CrNi6Bi (space group P4/mmm) / MACE-MPA-0 (machine-learned potential) / formation enthalpy: 0.09 eV/atom
CoNi2Cd (space group P4/mmm) / PBEsol / formation enthalpy: 0.11 eV/atom
PtCu3Al (space group Imm2) / SevenNet-l3i5 (machine-learned potential) / formation enthalpy: -0.36 eV/atom
PtWSe4 (space group C2/m) / rev-vdW-DF2 (remark: doubtful: it includes the strain energy of another functional's geometry) / formation enthalpy: -0.17 eV/atom
Sr2CoZnO2Te2 (space group P3m1) / HSE06 / formation enthalpy: -1.75 eV/atom
TlCaSbCl6 (space group P312) / PET-OMat-S (machine-learned potential) / formation enthalpy: -1.62 eV/atom
In3Al2P3As2 (space group R3m) / PBEsol / formation enthalpy: -0.30 eV/atom
Zr8Ru3Zn (space group P4/mmm) / PBEsol / formation enthalpy: -0.35 eV/atom
ScHfAu4Si2 (space group Amm2) / PBEsol / formation enthalpy: -0.54 eV/atom
Ag2SbScSe4 (space group Ama2) / WC (remark: doubtful: it includes the strain energy of another functional's geometry) / formation enthalpy: -0.40 eV/atom
SnVS2Se2 (space group P-3m1) / rMS-RPBEl (remark: doubtful: it includes the strain energy of another functional's geometry) / formation enthalpy: -0.43 eV/atom
Na2TlInBr4 (space group P-1) / PET-MAD-S 1.6 (machine-learned potential) / formation enthalpy: -1.39 eV/atom
YZrCo2 (space group P4/mmm) / MACE-MPA-0 (machine-learned potential) / formation enthalpy: -0.22 eV/atom
Ag6CdIn (space group P4/mmm) / PET-OMat-S (machine-learned potential) / formation enthalpy: -0.06 eV/atom
BaCa3Ni6Cu2 (space group R3m) / HSE06 / formation enthalpy: 0.00 eV/atom
Mn2Fe3Sn3 (space group Pmmm) / SevenNet-0 (machine-learned potential) / formation enthalpy: 0.14 eV/atom
Cu2Fe2TeO6 (space group C2/m) / PBEsol / formation enthalpy: -0.74 eV/atom
TaNi6Sb (space group P4/mmm) / TM / formation enthalpy: -0.28 eV/atom
SrB2F8 (space group P-3m1) / rev-vdW-DF2 / formation enthalpy: -3.28 eV/atom [expt.: SrB2F8 (phase not stated): formation enthalpy = -921 kcal/mol (298 K)]
IrCo2CuAl4 (space group R-3m) / OFR2 (remark: doubtful: it includes the strain energy of another functional's geometry) / formation enthalpy: -0.57 eV/atom
Mn5MoSi2 (space group P-4m2) / RPA@r2SCAN (remark: doubtful: it includes the strain energy of another functional's geometry) / formation enthalpy: -0.19 eV/atom
C7H5P (space group Pc) / LDA (remark: doubtful: it includes the strain energy of another functional's geometry) / formation enthalpy: 0.26 eV/atom
stannite Cu2CdGeSe4 / PET-OMat-S (machine-learned potential) / formation enthalpy: -0.34 eV/atom
K4NiP2 (space group R-3m) / PBEsol (remark: not the ground state) / formation enthalpy: -0.23 eV/atom